| Crystal | System | Functional | Remark | log₁₀[r_uptake(H-terminated Si)/r_uptake(SiO2)] at 250 °C | log₁₀[r_uptake(H-terminated Si)/r_uptake(SiO2)] at 350 °C |
|---|---|---|---|---|---|
| Si(100)-(2×1), with one H on each dimer atom versus amorphous SiO2 with 4.1 OH per nm² | initial uptake of bis(2,4-dimethylpentadienyl)ruthenium with no inhibitor, precursor at 10 Pa | transition-state theory on optB88-vdW//r²SCAN+rVV10 (no better than guessing on published processes) | r2SCAN+rVV10 missed its lab check on sticking probabilities; first steps on ideal surfaces, not a film's selectivity; one patch of a glass that a learned potential made; the slab has a lower form; this approach missed its lab check on selectivity; uptake on H-terminated Si may be too low; uptake on SiO2 is rough | -3.9 | -3.5 |